Calculated properties

r2SCAN gives SrFe<sub>2</sub>Ge<sub>2</sub> (space group C2/m) a mass per unit volume of 6.13 g/cm3, a formation energy with respect to competing phases of 91 meV atom⁻¹, a cohesive energy of 4.04 eV/atom and a DOS at the Fermi level of 0.38 per eV per atom.
r2SCAN predicts that BaAlSiH (space group P3m1) has a mass per unit volume of 3.78 g/cm3, a formation energy with respect to competing phases of -75 meV atom⁻¹ and a cohesive energy of 3.70 eV/atom.
r2SCAN gives Mg3BN3 (space group P4/mmm) a mass per unit volume of 2.77 g/cm3 and a formation energy with respect to competing phases of 68 meV atom⁻¹. As measured, Mg3BN3 (tetragonal, high-pressure phase) has a density of 2.75 g/cm³.
r2SCAN predicts that orthorhombic strontium digermanide has a mass per unit volume of 4.77 g/cm3, a formation energy with respect to competing phases of 17 meV atom⁻¹ and a cohesive energy of 3.74 eV/atom.
r2SCAN predicts that BaBi<sub>2</sub>O<sub>4</sub> (space group C2/m) has a mass per unit volume of 6.82 g/cm3, a formation energy with respect to competing phases of -29 meV atom⁻¹ and a cohesive energy of 4.40 eV/atom.
r2SCAN gives Fe<sub>4</sub>CoSi (space group P4/mmm) a mass per unit volume of 7.70 g/cm3, a formation energy with respect to competing phases of 69 meV atom⁻¹, a cohesive energy of 4.84 eV/atom and a DOS at the Fermi level of 0.52 per eV per atom.
r2SCAN gives Cu<sub>2</sub>InSe<sub>2</sub>S (space group Cmc2<sub>1</sub>) a mass per unit volume of 5.46 g/cm3, a formation energy with respect to competing phases of 12 meV atom⁻¹, a cohesive energy of 3.50 eV/atom and a DOS at the Fermi level of 0.47 per eV per atom.
r2SCAN predicts that thortveitite-type indium germanate has a mass per unit volume of 5.66 g/cm3, a formation energy with respect to competing phases of -5 meV atom⁻¹ and a cohesive energy of 4.79 eV/atom.
r2SCAN+rVV10 gives CuGa<sub>2</sub>AsS<sub>2</sub> (space group I-4m2) a mass per unit volume of 4.80 g/cm3, a formation energy with respect to competing phases of 39 meV atom⁻¹ and a cohesive energy of 3.82 eV/atom.
r2SCAN+rVV10 gives ordered Mg<sub>0.5</sub>Cd<sub>0.5</sub>Te<sub>0.75</sub>Se<sub>0.25</sub> (space group Cmm2) a mass per unit volume of 4.75 g/cm3, a formation energy with respect to competing phases of 46 meV atom⁻¹ and a cohesive energy of 2.90 eV/atom.
r2SCAN predicts that Ca<sub>4</sub>Ni<sub>2</sub>RhC<sub>5</sub> (space group C2/m) has a mass per unit volume of 3.81 g/cm3, a formation energy with respect to competing phases of 20 meV atom⁻¹, a cohesive energy of 5.38 eV/atom and a DOS at the Fermi level of 0.21 per eV per atom.
r2SCAN predicts that Gd<sub>2</sub>Fe<sub>2</sub>Br (space group P6<sub>3</sub>/mmc) has a mass per unit volume of 7.55 g/cm3, a formation energy with respect to competing phases of 12 meV atom⁻¹, a cohesive energy of 4.32 eV/atom and a DOS at the Fermi level of 0.32 per eV per atom.
r2SCAN predicts that Er<sub>3</sub>Fe<sub>2</sub>Si<sub>3</sub> (space group Cmcm) has a mass per unit volume of 7.98 g/cm3, a formation energy with respect to competing phases of 13 meV atom⁻¹ and a DOS at the Fermi level of 0.36 per eV per atom.
r2SCAN+rVV10 gives Cu<sub>6</sub>TiWS<sub>8</sub> (space group F-43m) a mass per unit volume of 4.62 g/cm3, a formation energy with respect to competing phases of 3 meV atom⁻¹ and a cohesive energy of 4.56 eV/atom.
r2SCAN+rVV10 predicts that Sb<sub>2</sub>TeSe<sub>2</sub> (space group R-3m) has a mass per unit volume of 6.07 g/cm3, a formation energy with respect to competing phases of 47 meV atom⁻¹ and a cohesive energy of 2.89 eV/atom.
r2SCAN predicts that filled skutterudite CeFe4Sb12 has a mass per unit volume of 7.95 g/cm3, a formation energy with respect to competing phases of 47 meV atom⁻¹, a cohesive energy of 3.25 eV/atom and a DOS at the Fermi level of 0.22 per eV per atom.
r2SCAN+rVV10 gives InTeS (space group Pc) a mass per unit volume of 5.49 g/cm3, a formation energy with respect to competing phases of 57 meV atom⁻¹ and a cohesive energy of 3.24 eV/atom.
r2SCAN predicts that YO (space group R-3m) has a mass per unit volume of 4.82 g/cm3, a formation energy with respect to competing phases of 88 meV atom⁻¹, a cohesive energy of 6.62 eV/atom and a DOS at the Fermi level of 0.18 per eV per atom.
r2SCAN predicts that thortveitite-type scandium pyrogermanate has a mass per unit volume of 4.20 g/cm3 and a cohesive energy of 6.01 eV/atom.
r2SCAN predicts that CeHfNi<sub>2</sub> (space group Amm2) has a mass per unit volume of 10.17 g/cm3, a formation energy with respect to competing phases of 116 meV atom⁻¹, a cohesive energy of 5.24 eV/atom and a DOS at the Fermi level of 0.80 per eV per atom.
r2SCAN+D4 predicts that diphosphorus tetrabromide (space group P-1) has a mass per unit volume of 3.34 g/cm3 and a formation energy with respect to competing phases of 18 meV atom⁻¹.
r2SCAN predicts that Ta3WMo (space group C2/m) has a mass per unit volume of 16.07 g/cm3, a formation energy with respect to competing phases of -2 meV atom⁻¹, a cohesive energy of 7.63 eV/atom and a DOS at the Fermi level of 0.76 per eV per atom.
r2SCAN+rVV10 gives Ba<sub>2</sub>AgO<sub>2</sub>Cl (space group R-3m) a mass per unit volume of 4.87 g/cm3, a formation energy with respect to competing phases of 21 meV atom⁻¹ and a cohesive energy of 4.72 eV/atom.
r2SCAN+rVV10 predicts that As<sub>2</sub>Te<sub>5</sub> (space group Fdd2) has a mass per unit volume of 5.15 g/cm3, a formation energy with respect to competing phases of 113 meV atom⁻¹ and a cohesive energy of 2.55 eV/atom.